{"compound": "initially bare TiN(100), then modified (added H: 11.2 per nm²)", "system": "recoil ejection of NH3 from the surface, kick along the outward normal to the group NH3 as a whole, which has 1 N-Ti bond to the surface and whose N lies 0.49 Å below the highest atom, 0.71 nm² cell at 0 K, one trajectory after a recoil of 1.129 eV", "method": "r²SCAN molecular dynamics", "remark": "may be off, as the trajectory didn't conserve energy well", "atomic-sphere magnetic moment of the NH3 group at t = 16.3 fs [μ_B]": 0.00, "atomic-sphere magnetic moment of the NH3 group at t = 34.3 fs [μ_B]": 0.00, "atomic-sphere magnetic moment of the NH3 group at t = 61.3 fs [μ_B]": 0.00, "atomic-sphere magnetic moment of the NH3 group at t = 92.8 fs [μ_B]": 0.00, "atomic-sphere magnetic moment of the NH3 group at t = 127.3 fs [μ_B]": 0.00}